Relaxed structures from a DFT study of the reaction SiH3* → SiH2* + H* (further dissociation; following SiH3(NiPr2) → SiH3* + NiPr2*; the grafted Si is bonded to one O of the surface) on bare α-Al2O3(0001)

They can include metastable forms and reference structures, such as a clean host or a free molecule. Learned potentials proposed many of the starting structures, and made any amorphous part.

A slab (Al56C6H17NO84Si), relaxed in r2SCAN+rVV10 with the first 35 atoms held:
165
Lattice="12.5758 0 0 -6.2879 10.891 0 0 0 25" pbc="T T F"
Al 0.001 0 6
Al 8.085 1.556 6
Al 3.594 3.112 6
Al -0.897 4.668 6
Al 7.187 6.224 6
Al 2.696 7.78 6
Al -1.796 9.335 6
O 11.002 0.59 6.137
O 1.299 1.069 6.137
O 3.871 1.453 6.137
O 6.511 2.146 6.137
O 9.383 2.625 6.137
O -0.621 3.009 6.137
O 2.019 3.702 6.137
O 4.892 4.181 6.137
O 7.464 4.565 6.137
O -2.472 5.258 6.137
O 0.401 5.737 6.137
O 2.972 6.121 6.137
O 5.612 6.814 6.137
O -4.091 7.293 6.137
O -1.519 7.677 6.137
O 1.121 8.369 6.137
O 3.994 8.848 6.137
O 6.565 9.233 6.137
O -3.37 9.925 6.137
O -0.498 10.404 6.137
O 2.074 10.789 6.137
Al 5.391 1.038 7.002
Al 0.899 2.594 7.002
Al 8.984 4.149 7.002
Al 4.492 5.705 7.002
Al 0.001 7.261 7.002
Al -4.491 8.817 7.002
Al 3.594 10.373 7.002
Al 2.699 0.52 7.284
Al 10.789 2.082 7.28
Al 6.283 3.636 7.284
Al 1.796 5.183 7.286
Al -2.695 6.742 7.287
Al 5.394 8.291 7.285
Al 0.89 9.851 7.282
O 4.289 0.056 8.281
O 6.815 0.551 8.301
O 9.579 0.933 8.286
O -0.234 1.593 8.291
O 2.299 2.11 8.275
O 5.11 2.485 8.28
O 7.868 3.184 8.281
O 10.372 3.669 8.277
O 0.609 4.041 8.264
O 3.386 4.741 8.273
O 5.891 5.238 8.278
O 8.692 5.602 8.283
O -1.116 6.286 8.276
O 1.397 6.783 8.275
O 4.197 7.183 8.3
O 6.97 7.841 8.28
O -3.089 8.334 8.284
O -0.287 8.713 8.28
O 2.482 9.4 8.293
O 4.996 9.911 8.289
O -4.764 10.257 8.268
Al 8.078 1.598 9.161
Al 3.594 3.117 9.178
Al -0.895 4.669 9.166
Al 7.183 6.225 9.181
Al 2.663 7.761 9.198
Al -1.796 9.327 9.184
Al -6.235 10.867 9.18
Al 3.592 10.378 9.474
Al 5.378 1.022 9.597
Al 0.911 2.592 9.618
Al 8.988 4.163 9.601
Al 4.487 5.713 9.598
Al -0.01 7.253 9.597
Al -4.483 8.806 9.599
O 1.072 0.939 10.446
O -0.632 3.233 10.406
O 2.217 3.606 10.429
O 3.876 1.653 10.465
O 6.702 2.018 10.46
O 9.198 2.503 10.495
O 4.712 4.09 10.471
O 7.466 4.765 10.479
O -2.298 5.148 10.475
O 0.211 5.639 10.466
O 2.98 6.354 10.484
O 5.788 6.709 10.486
O 8.3 7.185 10.485
O -1.517 7.879 10.483
O 1.288 8.249 10.475
O 3.81 8.855 10.546
O 6.576 9.441 10.467
O -3.197 9.813 10.481
O -0.671 10.296 10.491
O 8.467 0.068 10.609
O 11.035 0.45 10.586
Al 10.868 2.146 11.418
Al 2.667 0.541 11.489
Al 6.26 3.639 11.472
Al 1.769 5.136 11.495
Al -2.693 6.725 11.483
Al 5.427 8.301 11.525
Al 0.866 9.811 11.546
Al 8.025 1.574 11.74
Al 0.017 0.038 11.829
Al 3.536 3.092 11.763
Al -0.872 4.652 11.756
Al 7.189 6.214 11.764
Al 2.665 7.744 11.812
Al -1.814 9.33 11.763
Al 3.596 10.301 12.015
O 6.928 0.464 12.63
O -0.384 1.595 12.567
O 2.395 2.002 12.556
O 5.095 2.692 12.602
O 7.68 3.076 12.623
O -2.045 3.544 12.585
O 0.62 4.183 12.559
O 3.189 4.632 12.618
O 6.066 5.108 12.631
O 8.702 5.791 12.64
O -1.308 6.164 12.637
O 1.546 6.643 12.645
O 4.219 7.346 12.617
O 6.803 7.736 12.646
O -2.921 8.211 12.631
O 2.298 9.308 12.596
O 5.147 9.799 12.593
O -4.762 10.463 12.649
O -2.21 10.852 12.63
O -0.304 8.89 12.656
Al 5.35 1.043 12.85
O 9.567 1.074 12.756
Al 4.488 5.69 12.793
Al -4.486 8.811 12.825
Al 8.973 4.144 12.869
Al -0.021 7.233 12.851
Al 0.907 2.601 13.298
Si 9.679 1.311 14.425
H 3.337 1.331 14.711
H 9.305 2.732 14.725
H 11.039 1.042 14.904
H -0.566 4.136 14.881
H 1.53 5.386 15.015
H 8.656 0.456 15.058
N 0.937 2.743 15.107
H 3.631 2.969 15.317
H 1.241 0.069 15.401
C 3.266 1.977 15.591
C 0.154 3.85 15.66
C 1.014 5.092 15.932
C 1.802 2.045 16.05
C 1.292 0.629 16.34
H 0.409 5.931 16.296
H 3.9 1.567 16.384
H -1.298 2.613 16.706
H 1.769 4.884 16.697
H 0.287 0.658 16.763
C -0.672 3.486 16.898
H 1.947 0.092 17.033
H 1.805 2.597 16.998
H -1.318 4.319 17.186
H -0.038 3.257 17.758

A slab (Al56C6H17NO84Si), relaxed in r2SCAN+rVV10 with the first 35 atoms held:
165
Lattice="12.5758 0 0 -6.2879 10.891 0 0 0 25" pbc="T T F"
Al 0.001 0 6
Al 8.085 1.556 6
Al 3.594 3.112 6
Al -0.897 4.668 6
Al 7.187 6.224 6
Al 2.696 7.78 6
Al -1.796 9.335 6
O 11.002 0.59 6.137
O 1.299 1.069 6.137
O 3.871 1.453 6.137
O 6.511 2.146 6.137
O 9.383 2.625 6.137
O -0.621 3.009 6.137
O 2.019 3.702 6.137
O 4.892 4.181 6.137
O 7.464 4.565 6.137
O -2.472 5.258 6.137
O 0.401 5.737 6.137
O 2.972 6.121 6.137
O 5.612 6.814 6.137
O -4.091 7.293 6.137
O -1.519 7.677 6.137
O 1.121 8.369 6.137
O 3.994 8.848 6.137
O 6.565 9.233 6.137
O -3.37 9.925 6.137
O -0.498 10.404 6.137
O 2.074 10.789 6.137
Al 5.391 1.038 7.002
Al 0.899 2.594 7.002
Al 8.984 4.149 7.002
Al 4.492 5.705 7.002
Al 0.001 7.261 7.002
Al -4.491 8.817 7.002
Al 3.594 10.373 7.002
Al 2.698 0.52 7.285
Al 10.789 2.082 7.28
Al 6.283 3.636 7.284
Al 1.796 5.183 7.285
Al -2.695 6.742 7.287
Al 5.394 8.291 7.285
Al 0.89 9.851 7.282
O 4.289 0.056 8.283
O 6.815 0.55 8.301
O 9.579 0.933 8.286
O -0.233 1.593 8.291
O 2.3 2.109 8.276
O 5.109 2.484 8.281
O 7.868 3.184 8.281
O 10.372 3.669 8.276
O 0.61 4.041 8.264
O 3.385 4.74 8.274
O 5.891 5.237 8.278
O 8.692 5.602 8.282
O -1.117 6.287 8.275
O 1.397 6.784 8.274
O 4.197 7.182 8.3
O 6.97 7.842 8.28
O -3.089 8.335 8.284
O -0.288 8.714 8.281
O 2.483 9.4 8.292
O 4.997 9.912 8.288
O -4.763 10.258 8.269
Al 8.078 1.597 9.16
Al 3.594 3.118 9.179
Al -0.894 4.67 9.164
Al 7.182 6.225 9.18
Al 2.663 7.762 9.196
Al -1.798 9.327 9.186
Al -6.234 10.867 9.181
Al 3.593 10.377 9.474
Al 5.377 1.021 9.595
Al 0.91 2.591 9.618
Al 8.987 4.164 9.6
Al 4.487 5.713 9.598
Al -0.011 7.254 9.599
Al -4.483 8.807 9.6
O 1.074 0.941 10.449
O -0.634 3.233 10.403
O 2.218 3.603 10.431
O 3.877 1.651 10.473
O 6.701 2.016 10.462
O 9.197 2.502 10.493
O 4.711 4.089 10.471
O 7.466 4.765 10.478
O -2.298 5.149 10.474
O 0.211 5.639 10.461
O 2.979 6.354 10.482
O 5.789 6.71 10.485
O 8.3 7.185 10.485
O -1.518 7.881 10.483
O 1.29 8.25 10.473
O 3.812 8.855 10.546
O 6.575 9.442 10.465
O -3.195 9.813 10.483
O -0.671 10.298 10.497
O 8.47 0.066 10.608
O 11.037 0.451 10.585
Al 10.869 2.146 11.415
Al 2.665 0.541 11.497
Al 6.261 3.64 11.471
Al 1.767 5.138 11.491
Al -2.693 6.726 11.483
Al 5.427 8.301 11.524
Al 0.868 9.806 11.547
Al 8.029 1.573 11.738
Al 0.016 0.038 11.828
Al 3.534 3.092 11.766
Al -0.874 4.655 11.751
Al 7.189 6.215 11.763
Al 2.665 7.742 11.811
Al -1.814 9.327 11.767
Al 3.595 10.3 12.015
O 0.619 4.182 12.549
O 6.935 0.46 12.628
O -0.384 1.598 12.566
O 2.403 2.002 12.582
O 5.095 2.692 12.604
O 7.679 3.074 12.621
O 10.527 3.544 12.579
O 3.188 4.634 12.616
O 6.066 5.108 12.629
O 8.701 5.791 12.639
O -1.308 6.164 12.636
O 1.545 6.643 12.642
O 4.22 7.344 12.616
O 6.802 7.736 12.646
O -2.922 8.21 12.634
O 2.299 9.305 12.597
O 5.147 9.8 12.594
O -4.764 10.46 12.641
O -2.212 10.848 12.639
O -0.303 8.884 12.658
Al 5.354 1.039 12.814
O 9.57 1.074 12.754
Al 4.488 5.688 12.798
Al -4.487 8.81 12.83
Al 8.971 4.144 12.868
Al -0.021 7.228 12.878
Al 0.902 2.606 13.299
Si 9.686 1.312 14.423
H 9.294 2.728 14.724
H 2.446 0.549 14.849
H -0.804 3.91 14.833
H 11.053 1.061 14.894
H 3.643 2.812 14.862
H 1.169 5.443 14.893
H 8.676 0.442 15.058
N 0.877 2.768 15.112
C -0.038 3.793 15.612
C 0.598 5.184 15.787
C 2.079 0.767 15.857
C 3.256 2.975 15.871
H 1.125 0.251 15.989
C 1.895 2.276 16.028
H 3.161 4.052 16.02
H -0.175 5.944 15.967
H 2.8 0.372 16.579
H 3.986 2.593 16.593
H 1.275 5.21 16.645
H -1.197 2.396 16.812
C -0.782 3.402 16.894
H 1.559 2.446 17.059
H -1.596 4.104 17.092
H -0.128 3.421 17.768

A slab (Al56C6H17NO84Si), relaxed in r2SCAN+rVV10 with the first 35 atoms held:
165
Lattice="12.5758 0 0 -6.2879 10.891 0 0 0 25" pbc="T T F"
Al 0.001 0 6
Al 8.085 1.556 6
Al 3.594 3.112 6
Al -0.897 4.668 6
Al 7.187 6.224 6
Al 2.696 7.78 6
Al -1.796 9.335 6
O 11.002 0.59 6.137
O 1.299 1.069 6.137
O 3.871 1.453 6.137
O 6.511 2.146 6.137
O 9.383 2.625 6.137
O -0.621 3.009 6.137
O 2.019 3.702 6.137
O 4.892 4.181 6.137
O 7.464 4.565 6.137
O -2.472 5.258 6.137
O 0.401 5.737 6.137
O 2.972 6.121 6.137
O 5.612 6.814 6.137
O -4.091 7.293 6.137
O -1.519 7.677 6.137
O 1.121 8.369 6.137
O 3.994 8.848 6.137
O 6.565 9.233 6.137
O -3.37 9.925 6.137
O -0.498 10.404 6.137
O 2.074 10.788 6.137
Al 5.39 1.038 7.002
Al 0.899 2.594 7.002
Al 8.984 4.149 7.002
Al 4.492 5.705 7.002
Al 0.001 7.261 7.002
Al -4.49 8.817 7.002
Al 3.594 10.373 7.002
Al 2.699 0.52 7.284
Al 10.789 2.082 7.28
Al 6.283 3.636 7.284
Al 1.796 5.183 7.286
Al -2.695 6.742 7.288
Al 5.394 8.291 7.286
Al 0.89 9.851 7.282
O 4.289 0.056 8.281
O 6.815 0.551 8.301
O 9.579 0.933 8.287
O -0.234 1.594 8.291
O 2.298 2.11 8.275
O 5.11 2.485 8.278
O 7.869 3.185 8.281
O 10.373 3.668 8.278
O 0.607 4.041 8.265
O 3.385 4.741 8.273
O 5.891 5.238 8.277
O 8.692 5.602 8.283
O -1.116 6.286 8.278
O 1.396 6.783 8.276
O 4.196 7.183 8.3
O 6.97 7.842 8.28
O -3.089 8.334 8.285
O -0.287 8.713 8.281
O 2.482 9.4 8.293
O 4.996 9.912 8.29
O -4.763 10.257 8.268
Al 8.078 1.598 9.161
Al 3.595 3.117 9.176
Al -0.896 4.669 9.168
Al 7.182 6.225 9.18
Al 2.663 7.762 9.198
Al -1.796 9.328 9.184
Al -6.234 10.867 9.179
Al 3.592 10.378 9.476
Al 5.379 1.023 9.596
Al 0.91 2.591 9.619
Al 8.986 4.163 9.603
Al 4.486 5.713 9.6
Al -0.011 7.253 9.597
Al -4.484 8.806 9.599
O 1.071 0.938 10.444
O -0.63 3.234 10.413
O 2.215 3.608 10.428
O 3.877 1.653 10.461
O 6.702 2.018 10.459
O 9.198 2.503 10.496
O 4.712 4.087 10.467
O 7.463 4.767 10.477
O -2.298 5.147 10.476
O 0.211 5.639 10.471
O 2.979 6.356 10.483
O 5.788 6.71 10.485
O 8.299 7.186 10.486
O -1.516 7.879 10.484
O 1.287 8.25 10.476
O 3.81 8.855 10.547
O 6.575 9.44 10.466
O -3.196 9.813 10.481
O -0.672 10.298 10.493
O 8.467 0.069 10.61
O 11.035 0.451 10.589
Al 10.868 2.146 11.423
Al 2.667 0.541 11.487
Al 6.259 3.641 11.471
Al 1.77 5.138 11.494
Al -2.695 6.724 11.484
Al 5.426 8.299 11.525
Al 0.867 9.814 11.546
Al 8.025 1.577 11.739
Al 0.017 0.039 11.827
Al 3.538 3.092 11.758
Al -0.873 4.652 11.761
Al 7.186 6.211 11.764
Al 2.666 7.745 11.812
Al -1.816 9.332 11.765
Al 3.596 10.303 12.019
O 2.397 2.002 12.544
O 6.93 0.467 12.631
O -0.379 1.596 12.571
O 5.094 2.692 12.603
O 7.678 3.08 12.619
O -2.047 3.544 12.59
O 0.619 4.192 12.579
O 3.191 4.633 12.609
O 6.061 5.109 12.632
O 8.7 5.788 12.641
O -1.31 6.166 12.636
O 1.545 6.645 12.645
O 4.217 7.345 12.619
O 6.8 7.733 12.646
O -2.921 8.21 12.631
O 2.298 9.309 12.597
O 5.148 9.8 12.594
O -4.762 10.458 12.641
O -2.213 10.851 12.636
O -0.305 8.894 12.656
Al 5.349 1.041 12.843
O 9.57 1.078 12.757
Al 4.485 5.691 12.813
Al -0.023 7.236 12.837
Al -4.487 8.807 12.819
Al 8.972 4.143 12.886
Al 0.912 2.607 13.299
Si 9.678 1.33 14.424
H 9.237 2.735 14.711
H 1.97 0.734 14.756
H 1.668 5.266 14.787
H 11.048 1.138 14.912
H -0.816 4.458 14.972
H 8.696 0.429 15.061
H 3.811 2.337 15.111
N 1.105 2.566 15.103
C 1.9 1.439 15.593
C 1.834 4.861 15.788
H 2.879 4.55 15.85
C 3.347 1.808 15.951
C 0.897 3.668 16.032
C -0.556 4.144 15.989
H 3.931 0.912 16.184
H -1.229 3.335 16.277
H 0.24 0.344 16.45
H 1.669 5.654 16.525
C 1.235 0.682 16.747
H -0.723 4.992 16.66
H 3.394 2.464 16.825
H -4.461 10.7 17.035
H 1.086 3.31 17.053
H 1.128 1.307 17.637

A slab (Al56C6H17NO84Si), relaxed in r2SCAN+rVV10 with the first 35 atoms held:
165
Lattice="12.5758 0 0 -6.2879 10.891 0 0 0 25" pbc="T T F"
Al 0.001 0 6
Al 8.085 1.556 6
Al 3.594 3.112 6
Al -0.897 4.668 6
Al 7.187 6.224 6
Al 2.696 7.78 6
Al -1.796 9.335 6
O 11.002 0.59 6.137
O 1.299 1.069 6.137
O 3.871 1.453 6.137
O 6.511 2.146 6.137
O 9.383 2.625 6.137
O -0.621 3.009 6.137
O 2.019 3.702 6.137
O 4.892 4.181 6.137
O 7.464 4.565 6.137
O -2.472 5.258 6.137
O 0.401 5.737 6.137
O 2.972 6.121 6.137
O 5.612 6.814 6.137
O -4.091 7.293 6.137
O -1.519 7.677 6.137
O 1.121 8.369 6.137
O 3.994 8.848 6.137
O 6.565 9.233 6.137
O -3.37 9.925 6.137
O -0.498 10.404 6.137
O 2.074 10.789 6.137
Al 5.391 1.038 7.002
Al 0.899 2.594 7.002
Al 8.984 4.149 7.002
Al 4.492 5.705 7.002
Al 0.001 7.261 7.002
Al -4.491 8.817 7.002
Al 3.594 10.373 7.002
Al 2.699 0.52 7.284
Al 10.789 2.082 7.28
Al 6.283 3.636 7.284
Al 1.796 5.183 7.286
Al -2.695 6.742 7.288
Al 5.394 8.291 7.285
Al 0.89 9.851 7.282
O 4.289 0.055 8.28
O 6.815 0.551 8.3
O 9.579 0.933 8.287
O -0.234 1.594 8.291
O 2.298 2.11 8.275
O 5.11 2.485 8.277
O 7.868 3.185 8.28
O 10.373 3.669 8.278
O 0.607 4.041 8.265
O 3.385 4.741 8.273
O 5.89 5.238 8.277
O 8.692 5.602 8.283
O -1.116 6.287 8.277
O 1.396 6.784 8.276
O 4.197 7.183 8.3
O 6.97 7.841 8.28
O -3.089 8.334 8.285
O -0.287 8.713 8.281
O 2.482 9.4 8.293
O 4.996 9.912 8.29
O -4.763 10.257 8.268
Al 8.078 1.599 9.159
Al 3.594 3.117 9.176
Al -0.896 4.669 9.167
Al 7.181 6.224 9.181
Al 2.663 7.761 9.197
Al -1.796 9.328 9.184
Al -6.233 10.866 9.179
Al 3.592 10.378 9.477
Al 5.378 1.023 9.595
Al 0.91 2.591 9.618
Al 8.987 4.164 9.604
Al 4.486 5.713 9.599
Al -0.01 7.254 9.596
Al -4.483 8.805 9.599
O 1.071 0.938 10.443
O -0.629 3.234 10.412
O 2.214 3.608 10.427
O 3.877 1.652 10.461
O 6.702 2.018 10.458
O 9.198 2.503 10.493
O 4.712 4.087 10.466
O 7.462 4.768 10.476
O -2.297 5.148 10.474
O 0.212 5.639 10.47
O 2.979 6.356 10.483
O 5.787 6.71 10.485
O 8.3 7.185 10.487
O -1.516 7.879 10.485
O 1.287 8.25 10.476
O 3.81 8.855 10.547
O 6.575 9.44 10.466
O -3.196 9.812 10.481
O -0.672 10.298 10.492
O 8.467 0.069 10.611
O 11.033 0.451 10.591
Al 10.868 2.147 11.421
Al 2.667 0.541 11.487
Al 6.259 3.641 11.47
Al 1.77 5.139 11.493
Al -2.695 6.722 11.484
Al 5.426 8.299 11.525
Al 0.867 9.814 11.546
Al 8.024 1.578 11.736
Al 0.016 0.039 11.827
Al 3.537 3.092 11.757
Al -0.874 4.652 11.76
Al 7.187 6.21 11.765
Al 2.666 7.747 11.812
Al -1.816 9.331 11.765
Al 3.596 10.305 12.022
O 2.396 2.002 12.544
O 6.929 0.468 12.63
O -0.379 1.596 12.571
O 5.093 2.692 12.603
O 7.677 3.081 12.615
O 10.528 3.544 12.587
O 0.619 4.193 12.578
O 3.19 4.633 12.608
O 6.061 5.108 12.632
O 8.701 5.785 12.642
O -1.31 6.165 12.636
O 1.545 6.646 12.644
O 4.217 7.345 12.62
O 6.8 7.732 12.647
O -2.921 8.209 12.631
O 2.298 9.31 12.598
O 5.148 9.8 12.595
O -4.763 10.458 12.64
O -2.214 10.851 12.636
O -0.305 8.895 12.656
Al 5.348 1.041 12.843
O 9.568 1.082 12.76
Al 4.484 5.691 12.812
Al -0.023 7.237 12.834
Al -4.487 8.806 12.815
Al 8.973 4.139 12.899
Al 0.911 2.608 13.297
Si 9.672 1.358 14.422
H 9.227 2.77 14.693
H 1.93 0.72 14.761
H 1.698 5.264 14.778
H 11.041 1.183 14.918
H -0.792 4.487 14.968
H 8.685 0.474 15.072
H 3.798 2.3 15.093
N 1.097 2.567 15.103
C 1.879 1.431 15.593
H 2.906 4.525 15.829
C 1.866 4.854 15.776
C 3.335 1.779 15.937
C 0.911 3.676 16.028
C -0.534 4.176 15.986
H 3.909 0.874 16.165
H -1.22 3.38 16.282
H 0.208 0.371 16.474
H 1.722 5.649 16.516
H -0.685 5.03 16.652
C 1.213 0.691 16.757
H 3.4 2.434 16.81
H 1.097 3.32 17.05
H -4.497 10.698 17.041
H 1.13 1.32 17.647

A slab (Al56C6H17NO84Si), relaxed in r2SCAN+rVV10 with the first 35 atoms held:
165
Lattice="12.5758 0 0 -6.2879 10.891 0 0 0 25" pbc="T T F"
Al 0.001 0 6
Al 8.085 1.556 6
Al 3.594 3.112 6
Al -0.897 4.668 6
Al 7.187 6.224 6
Al 2.696 7.78 6
Al -1.796 9.335 6
O 11.002 0.59 6.137
O 1.299 1.069 6.137
O 3.871 1.453 6.137
O 6.511 2.146 6.137
O 9.383 2.625 6.137
O -0.621 3.009 6.137
O 2.019 3.702 6.137
O 4.892 4.181 6.137
O 7.464 4.565 6.137
O -2.472 5.258 6.137
O 0.401 5.737 6.137
O 2.972 6.121 6.137
O 5.612 6.814 6.137
O -4.091 7.293 6.137
O -1.519 7.677 6.137
O 1.121 8.369 6.137
O 3.994 8.848 6.137
O 6.565 9.233 6.137
O -3.37 9.925 6.137
O -0.498 10.404 6.137
O 2.074 10.789 6.137
Al 5.391 1.038 7.002
Al 0.899 2.594 7.002
Al 8.984 4.149 7.002
Al 4.492 5.705 7.002
Al 0.001 7.261 7.002
Al -4.491 8.817 7.002
Al 3.594 10.373 7.002
Al 2.701 0.519 7.284
Al 10.784 2.083 7.277
Al 6.286 3.637 7.284
Al 1.797 5.184 7.287
Al -2.695 6.741 7.286
Al 5.392 8.289 7.281
Al 0.894 9.851 7.285
O 4.291 0.057 8.288
O 6.817 0.548 8.306
O 9.579 0.925 8.287
O -0.22 1.604 8.283
O 2.302 2.108 8.286
O 5.111 2.481 8.287
O 7.862 3.184 8.268
O 10.38 3.668 8.271
O 0.612 4.04 8.275
O 3.382 4.733 8.278
O 5.883 5.237 8.269
O 8.695 5.606 8.278
O -1.112 6.289 8.276
O 1.399 6.782 8.28
O 4.194 7.175 8.295
O 6.971 7.844 8.273
O -3.085 8.343 8.283
O -0.284 8.714 8.284
O 2.48 9.397 8.297
O 4.997 9.901 8.277
O -4.765 10.269 8.274
Al 8.074 1.605 9.165
Al 3.602 3.116 9.182
Al -0.9 4.672 9.168
Al 7.176 6.226 9.178
Al 2.671 7.761 9.199
Al -1.788 9.327 9.187
Al -6.256 10.879 9.159
Al 3.601 10.364 9.495
Al 5.392 1.026 9.601
Al 0.917 2.596 9.605
Al 8.971 4.184 9.614
Al 4.492 5.7 9.596
Al -0.008 7.247 9.598
Al -4.475 8.805 9.586
O 9.184 2.506 10.427
O -0.624 3.211 10.428
O 7.439 4.778 10.433
O 6.586 9.44 10.449
O 11.133 0.473 10.487
O 1.076 0.965 10.492
O 3.877 1.649 10.486
O 6.715 1.997 10.481
O 2.214 3.592 10.451
O 4.714 4.078 10.482
O -2.273 5.129 10.459
O 0.214 5.627 10.474
O 2.978 6.336 10.486
O 5.78 6.707 10.473
O 8.302 7.196 10.467
O -1.512 7.876 10.488
O 1.287 8.24 10.487
O 3.808 8.822 10.532
O -3.196 9.817 10.491
O -0.664 10.303 10.505
O 8.516 0.052 10.65
Al 10.756 2.147 11.282
Al 2.684 0.533 11.5
Al 6.323 3.633 11.499
Al 1.769 5.138 11.478
Al -2.706 6.697 11.49
Al 5.414 8.267 11.497
Al 0.884 9.817 11.553
Al 6.301 10.865 11.73
Al 8.102 1.607 11.813
Al 3.575 3.097 11.762
Al -0.924 4.631 11.772
Al 7.219 6.184 11.761
Al 2.667 7.728 11.81
Al -1.81 9.325 11.769
Al 3.555 10.307 12.133
O 8.733 5.745 12.548
O 5.149 9.785 12.537
O 6.989 0.459 12.649
O -0.46 1.553 12.637
O 2.417 2.01 12.613
O 5.112 2.684 12.62
O 7.742 3.122 12.591
O 10.519 3.492 12.628
O 0.605 4.177 12.574
O 3.184 4.622 12.629
O 6.072 5.106 12.626
O -1.302 6.155 12.64
O 1.543 6.622 12.648
O 4.217 7.332 12.619
O 6.799 7.726 12.62
O -2.917 8.212 12.634
O 2.285 9.266 12.632
O -4.783 10.466 12.638
O -2.196 10.862 12.639
O 9.735 1.129 12.659
O -0.3 8.899 12.658
Al 5.403 1.031 12.791
Al 4.496 5.678 12.784
Al -0.022 7.237 12.804
Al -4.489 8.799 12.778
Al 0.922 2.616 13.218
Al 8.95 4.188 13.316
Si 10.976 1.654 14.003
H 11.039 0.305 14.584
H 1.472 4.872 14.744
H 0.564 0.264 14.813
H 10.026 2.425 14.813
N 0.168 2.304 14.944
H 8.855 4.307 14.891
H -1.077 4.784 14.855
H 2.792 1.334 14.981
C 0.715 1.035 15.571
H 2.447 3.654 15.572
C 1.558 4.279 15.658
C 2.212 1.072 15.868
C 0.283 3.466 15.903
C -0.918 4.391 15.861
H 2.529 0.076 16.188
H -1.838 3.905 16.175
H 1.718 4.969 16.49
H -0.739 5.24 16.526
H 11.445 0.736 16.702
H 2.451 1.764 16.677
C -0.055 0.618 16.824
H 0.341 3.041 16.908
H 6.431 10.456 17.032
H 0.259 1.182 17.703

A slab (Al56C6H17NO84Si), relaxed in r2SCAN+rVV10 with the first 35 atoms held:
165
Lattice="12.5758 0 0 -6.2879 10.891 0 0 0 25" pbc="T T F"
Al 0.001 0 6
Al 8.085 1.556 6
Al 3.594 3.112 6
Al -0.897 4.668 6
Al 7.187 6.224 6
Al 2.696 7.78 6
Al -1.796 9.335 6
O 11.002 0.59 6.137
O 1.299 1.069 6.137
O 3.871 1.453 6.137
O 6.511 2.146 6.137
O 9.383 2.625 6.137
O -0.621 3.009 6.137
O 2.019 3.702 6.137
O 4.892 4.181 6.137
O 7.464 4.565 6.137
O -2.472 5.258 6.137
O 0.401 5.737 6.137
O 2.972 6.121 6.137
O 5.612 6.814 6.137
O -4.091 7.293 6.137
O -1.519 7.677 6.137
O 1.121 8.369 6.137
O 3.994 8.848 6.137
O 6.565 9.233 6.137
O -3.37 9.925 6.137
O -0.498 10.404 6.137
O 2.074 10.789 6.137
Al 5.391 1.038 7.002
Al 0.899 2.594 7.002
Al 8.984 4.149 7.002
Al 4.492 5.705 7.002
Al 0.001 7.261 7.002
Al -4.491 8.817 7.002
Al 3.594 10.373 7.002
Al 2.702 0.519 7.285
Al 10.786 2.084 7.276
Al 6.284 3.638 7.283
Al 1.797 5.183 7.287
Al -2.695 6.741 7.287
Al 5.393 8.289 7.284
Al 0.892 9.85 7.285
O 4.293 0.054 8.286
O 6.818 0.546 8.306
O 9.576 0.927 8.289
O -0.223 1.597 8.285
O 2.301 2.105 8.286
O 5.113 2.48 8.284
O 7.86 3.187 8.267
O 10.378 3.664 8.272
O 0.612 4.039 8.269
O 3.384 4.734 8.276
O 5.883 5.24 8.27
O 8.692 5.605 8.275
O -1.11 6.289 8.271
O 1.399 6.78 8.278
O 4.193 7.181 8.299
O 6.968 7.846 8.275
O -3.086 8.341 8.282
O -0.283 8.712 8.283
O 2.482 9.399 8.299
O 4.996 9.909 8.285
O -4.762 10.268 8.275
Al 8.063 1.612 9.156
Al 3.606 3.115 9.182
Al -0.899 4.673 9.164
Al 7.176 6.227 9.18
Al 2.664 7.758 9.2
Al -1.789 9.323 9.188
Al -6.244 10.877 9.165
Al 3.599 10.376 9.48
Al 5.388 1.017 9.607
Al 0.925 2.595 9.608
Al 8.97 4.188 9.614
Al 4.492 5.7 9.6
Al -0.01 7.243 9.602
Al -4.475 8.802 9.594
O 9.171 2.489 10.424
O -0.614 3.205 10.412
O 2.222 3.595 10.439
O 7.439 4.773 10.437
O -2.271 5.14 10.438
O 11.112 0.487 10.534
O 1.061 0.962 10.499
O 3.877 1.645 10.475
O 6.715 1.99 10.479
O 4.717 4.078 10.483
O 0.215 5.62 10.471
O 2.979 6.34 10.487
O 5.781 6.708 10.477
O 8.299 7.19 10.466
O -1.516 7.872 10.486
O 1.29 8.236 10.483
O 3.813 8.85 10.548
O 6.581 9.445 10.453
O -3.194 9.816 10.488
O -0.661 10.291 10.503
O 8.518 0.045 10.666
Al 10.752 2.181 11.257
Al 2.687 0.53 11.503
Al 6.321 3.629 11.504
Al 1.76 5.12 11.488
Al -2.706 6.689 11.49
Al 5.425 8.266 11.508
Al 0.872 9.8 11.564
Al 8.074 1.592 11.807
Al 3.572 3.087 11.758
Al -0.914 4.625 11.769
Al 7.218 6.182 11.765
Al 2.656 7.708 11.818
Al -1.812 9.315 11.769
Al -6.26 10.869 11.756
Al 3.552 10.253 12.04
O 10.481 3.495 12.518
O 5.147 9.791 12.546
O 2.408 2.001 12.577
O 5.113 2.678 12.616
O 7.744 3.107 12.601
O 0.603 4.149 12.564
O 3.183 4.613 12.632
O 6.071 5.102 12.63
O 8.727 5.743 12.556
O -1.306 6.142 12.642
O 1.535 6.608 12.65
O 4.216 7.327 12.616
O 6.803 7.725 12.628
O -2.918 8.204 12.635
O 2.282 9.252 12.629
O -4.772 10.454 12.648
O -2.193 10.852 12.637
O 6.974 0.449 12.656
O 9.718 1.055 12.722
O -0.305 8.878 12.663
Al 5.391 1.029 12.842
O -0.434 1.531 12.772
Al 4.493 5.67 12.792
Al -0.028 7.218 12.847
Al -4.484 8.792 12.827
Al 0.991 2.646 13.342
Al 8.985 4.175 13.286
Si 10.908 1.376 13.938
H 11.065 0.139 14.709
H 3.117 1.123 14.789
H 10.454 2.478 14.771
H -0.616 4.186 14.934
H 9.045 4.213 14.873
H 1.631 5.179 14.989
N 0.701 2.599 15.142
H 3.415 2.759 15.4
H -5.307 10.784 15.435
C 3.022 1.774 15.663
C 0.087 3.828 15.696
C 1.112 4.944 15.921
C 1.555 1.864 16.097
H 0.625 5.851 16.292
C 1.009 0.465 16.369
H 3.631 1.359 16.471
H 1.856 4.65 16.667
H -0.006 0.51 16.763
H -1.439 2.764 16.827
H 1.542 2.412 17.044
C -0.733 3.583 16.963
H -4.651 10.817 17.084
H -1.305 4.479 17.21
H -0.1 3.352 17.823
